DFT (r2SCAN) predicts that barium on the cesium site in CsGdS2 in R-3m (on 1 of 7 sublattice sites) (remark: doubtful) has a net spin moment of the cell of 49.78 μB and a largest spin moment on one atom of 6.793 μB.
DFT (PBEsol) predicts that RbNaHg2Br6 in R-3 has a bulk modulus of 11 GPa.
r²SCAN+D3(BJ) gives La5Ga2 in C2/c a volume of 30.1 Å³/atom.
rVV10 predicts that BaSbSe2F in P21/c (remark: without LO-TO splitting) has a top optical phonon of 294 cm-1.
DFT (r2SCAN) gives a (100)-oriented IrRh3 surface in I4/mmm (film thickness 3.8 Å) a density of states within about 0.2 eV of the Fermi level of 1.907 states/eV per atom.
hybrid DFT (HSE06) gives a (110)-oriented Mg3ZrPt2 surface in Pmc2_1 (film thickness 7.4 Å) a calculated band gap of 0.00 eV.
AM05 gives indium on the strontium site in rocksalt SrO (on 1 of 16 sublattice sites) (remark: doubtful) a net spin moment of the cell of 0.410 μB and a largest spin moment on one atom of 0.129 μB.
PET-OMat-S (machine-learned potential) predicts that Mg4Ru2AlIn in C2/m has a volume of 18.8 Å³/atom.
r²SCAN+rVV10 gives Pb2O3 in P2_1/c a calculated band gap of 1.42 eV.
r²SCAN+rVV10 predicts that the (110) surface of MnRu2Sn in Fm-3m (6.5 Å film) (remark: not the ground state) has a work function of 4.47 eV.
N12 gives YNi2CuGa4 in R-3m (remark: doubtful: it includes the strain energy of another functional's geometry) an energy of formation of -0.51 eV/atom.
DFT (PBEsol) predicts that a neutral indium antisite on the phosphorus site (site 4 of 4) in In6NP4As in P3m1 (36 atoms per supercell) has a calculated gap between filled and empty levels of 0.000 eV.
DFT (r2SCAN) predicts that BaGaP2O8 in C2/m (remark: doubtful: the average over energy may be far from the value at the Fermi level itself, and can even change the other way) has a density of states within about 0.4 eV of the Fermi level of 0.679 states/eV per atom.
DFT (PBEsol) gives a (10-10)-oriented BaNi3 surface in P6_3/mmc (film thickness 10.6 Å) a work function of 3.22 eV.
rVV10 gives ZrPt4S5Se5 in Cm a calculated band gap of 0.16 eV.
PET-OMat-S (machine-learned potential) gives YNbN2 in P6_3/mmc a bulk modulus of 215 GPa.